DFT results

crystal, symmetry, system, theory, remark, result
monoclinic hafnium dioxide, P2₁/c, "H in an interstitial position complexed with Nb substituting for Hf (Hᵢ–Nb_Hf), net charge 0 e", DFT (r2SCAN), "such values missed their lab check, which had only other elements; the frozen core may make Hf's shifts 10 to 20% too large", "initial-state Hf 4f core-level binding energy shift relative to the pristine crystal for an atom 2.8 Å from the defect center 0.12 eV; initial-state Hf 4f core-level binding energy shift relative to the pristine crystal for an atom 3.2 Å from the defect center -0.01 eV; initial-state Hf 4f core-level binding energy shift relative to the pristine crystal for an atom 3.4 Å from the defect center 0.03 eV; initial-state Hf 4f core-level binding energy shift relative to the pristine crystal for an atom 3.6 Å from the defect center 0.12 eV; initial-state Hf 4f ΔBE referenced to the defect-free host (1 atom, distance to defect center 3.7 Å, algebraic minimum over 2 nonequivalent sites at that distance) -0.15 eV; initial-state Hf 4f core-level binding energy shift relative to the pristine crystal for an atom 3.7 Å from the defect center (higher value of 2 inequivalent site types at that distance) 0.01 eV"
hafnon (hafnium orthosilicate), -, "Hf monovacancy complexed with F substituting for O (V_Hf–F_O), net charge -3 e", DFT (r2SCAN), "such values missed their lab check, which had only other elements; the frozen core may make Hf's shifts 10 to 20% too large", initial-state Hf 4f core-level binding energy shift relative to the pristine crystal for an atom 2.9 Å from the defect center -0.76 eV